First-principles data

- oxygen vacancy near the a-Al2O3/a-InGaZn4O7 interface, 0.2 Å into the amorphous Al2O3 from interface 1, total charge +2, reaction: H in the O vacancy + H on a nearby anion → the vacancy + H2: r²SCAN + transition-state theory with a kT/h prefactor (remark: one path at one site in one model; not checked against measurements) decadic logarithm of the forward rate constant in 1/s, corrected for zero-point energy, at 125 °C -3.8, decadic logarithm of the forward rate constant in 1/s, corrected for zero-point energy, at 400 °C 3.3, zero-point-corrected log10 of the reverse reaction rate in s⁻¹ at 125 °C 9.8, zero-point-corrected log10 of the reverse reaction rate in s⁻¹ at 400 °C 11.3
- Si DB with N_2O backbonding near the Si2N2O/Si(001) interface, 3.4 Å into the amorphous Si2N2O from interface 2, total charge 0, reaction: Si• + H2 → Si-H + H: r²SCAN + transition-state theory with a kT/h prefactor (remark: one path at one site in one model; the released atom ends up bonded, not free; not checked against measurements) decadic logarithm of the forward rate constant in 1/s, corrected for zero-point energy, at 125 °C 4.5, decadic logarithm of the forward rate constant in 1/s, corrected for zero-point energy, at 400 °C 8.2
- an O vacancy near the interface of SiO2 on Si0.75Ge0.25(001) strained to Si, 2.0 Å into the amorphous SiO2 from interface 1, total charge 0, reaction: Si-Si + H2O → Si-OH + H-Si: HSE06 + transition-state theory with a kT/h prefactor (remark: one path at one site in one model; not checked against measurements) decadic logarithm of the forward rate constant in 1/s, corrected for zero-point energy, at 125 °C 1.1, decadic logarithm of the forward rate constant in 1/s, corrected for zero-point energy, at 400 °C 6.2, zero-point-corrected log10 of the reverse reaction rate in s⁻¹ at 125 °C -14.2, zero-point-corrected log10 of the reverse reaction rate in s⁻¹ at 400 °C -2.9
- near-interface C dangling bond with three Si back-bonds at SiO2 on both polar faces of 4H-SiC, in model 4, 0.8 Å into the 4H-SiC from interface 2, the C face, (000-1), of 4H-SiC against SiO2, total charge 0, reaction: C• + H2 → C-H + H: HSE06 + transition-state theory with a kT/h prefactor (remark: one path at one site in one model; this method missed its lab check) decadic logarithm of the forward rate constant in 1/s, corrected for zero-point energy, at 125 °C 7.3, decadic logarithm of the forward rate constant in 1/s, corrected for zero-point energy, at 400 °C 9.8, zero-point-corrected log10 of the reverse reaction rate in s⁻¹ at 125 °C 6.4, zero-point-corrected log10 of the reverse reaction rate in s⁻¹ at 400 °C 9.3
- oxygen vacancy near the a-HfO2/a-InGaZn4O7 interface, 1.0 Å into the amorphous HfO2 from interface 1, total charge +1, reaction: H in the O vacancy → the vacancy + H on a nearby anion: HISS + transition-state theory with a kT/h prefactor (remark: one path at one site in one model; not checked against measurements) decadic logarithm of the forward rate constant in 1/s, corrected for zero-point energy, at 125 °C -5.3, decadic logarithm of the forward rate constant in 1/s, corrected for zero-point energy, at 400 °C 2.4
- near-interface Ge dangling bond with two Si and one Ge back-bonds at SiO2 on strain-relaxed Si0.5Ge0.5(001), 1.4 Å into the Si0.5Ge0.5 from interface 1, total charge 0, reaction: Ge-H → bare Ge + H in a nearby bond: HSE06 + transition-state theory with a kT/h prefactor (remark: one path at one site in one model; this method missed its lab check) decadic logarithm of the forward rate constant in 1/s, corrected for zero-point energy, at 125 °C -14.2, decadic logarithm of the forward rate constant in 1/s, corrected for zero-point energy, at 400 °C -2.9, zero-point-corrected log10 of the reverse reaction rate in s⁻¹ at 125 °C 6.4, zero-point-corrected log10 of the reverse reaction rate in s⁻¹ at 400 °C 9.3
- oxygen vacancy near the a-HfO2/a-In3GaZn2O8 interface, 5.1 Å into the amorphous HfO2 from interface 1, total charge +2, reaction: H in the O vacancy + H on a nearby anion → the vacancy + H2: HSE06 + transition-state theory with a kT/h prefactor (remark: one path at one site in one model; the reactants have a lower arrangement; not checked against measurements) decadic logarithm of the forward rate constant in 1/s, corrected for zero-point energy, at 125 °C 7.5, decadic logarithm of the forward rate constant in 1/s, corrected for zero-point energy, at 400 °C 9.9
- oxygen vacancy near the a-SiO2/a-InGaZnO4 interface, 0.3 Å into the amorphous SiO2 from interface 1, total charge +2, reaction: H in the O vacancy + H on a nearby anion → the vacancy + H2: HISS + transition-state theory with a kT/h prefactor (remark: one path at one site in one model; the H2 is bound to the site; not checked against measurements) decadic logarithm of the forward rate constant in 1/s, corrected for zero-point energy, at 125 °C -11.3, decadic logarithm of the forward rate constant in 1/s, corrected for zero-point energy, at 400 °C -1.2
- normal Hf-O bond near the interface of a-HfO2 on a-SiO2, 2.1 Å into the amorphous HfO2 from interface 1, total charge 0, reaction: Hf-O + HF → Hf-F + H-O: RPBE + transition-state theory with a kT/h prefactor (remark: one path at one site in one model; not checked against measurements) decadic logarithm of the forward rate constant in 1/s, corrected for zero-point energy, at 125 °C -2.9, decadic logarithm of the forward rate constant in 1/s, corrected for zero-point energy, at 400 °C 3.8
- an O vacancy near the interface of amorphous Al2O3 on bixbyite In2O3(001), 0.1 Å into the amorphous Al2O3 from interface 1, total charge +1, reaction: H in the O vacancy → the vacancy + H on a nearby anion: HSE06 + transition-state theory with a kT/h prefactor (remark: one path at one site in one model; not checked against measurements) decadic logarithm of the forward rate constant in 1/s, corrected for zero-point energy, at 125 °C 1.6, decadic logarithm of the forward rate constant in 1/s, corrected for zero-point energy, at 400 °C 6.4, zero-point-corrected log10 of the reverse reaction rate in s⁻¹ at 125 °C -1.3, zero-point-corrected log10 of the reverse reaction rate in s⁻¹ at 400 °C 4.7
- regular O atom near the a-HfO2/a-In2O3 interface, 2.0 Å into the amorphous HfO2 from interface 1, total charge +1, reaction: O-H → H on another O, sought towards the channel's middle: HSE06 + transition-state theory with a kT/h prefactor (remark: one path at one site in one model; an end point may not be fully relaxed; not checked against measurements) decadic logarithm of the forward rate constant in 1/s, corrected for zero-point energy, at 125 °C 10.8, decadic logarithm of the forward rate constant in 1/s, corrected for zero-point energy, at 400 °C 11.9, zero-point-corrected log10 of the reverse reaction rate in s⁻¹ at 125 °C -4.0, zero-point-corrected log10 of the reverse reaction rate in s⁻¹ at 400 °C 3.2
- regular O atom near the a-Al2O3/a-InGaZnO4 interface, 1.5 Å into the amorphous InGaZnO4 from interface 1, total charge +1, reaction: O-H → H on another O, sought towards the channel's middle: HISS + transition-state theory with a kT/h prefactor (remark: one path at one site in one model; not checked against measurements) decadic logarithm of the forward rate constant in 1/s, corrected for zero-point energy, at 125 °C 6.7, decadic logarithm of the forward rate constant in 1/s, corrected for zero-point energy, at 400 °C 9.5